PBEsol + harmonic transition-state theory on rescaled RPBE geometries and vibrations gives interstitial I diffusion in Ni (Fm$\bar{3}$m) (ferromagnetic, at rest I takes a site of Ni and pushes that atom out, under 1 bar each of HI and H2, as if the solution stayed dilute and no compound formed) (remark: not checked against measurements; the lowest interstitial has a host atom off its site, which may take a high barrier to reach; in the undisturbed crystal it would dissolve less, bind to vacancies more strongly and perhaps move faster; the small cell strains the interstitial, raising its energy; the small cell strains the saddle, raising its energy) a log10 of the permeability in atoms/(m s) (100 °C) of -85.6, a log10 of the permeability in atoms/(m s) (400 °C) of -39.7 and a log10 of the permeability in atoms/(m s) (800 °C) of -18.3.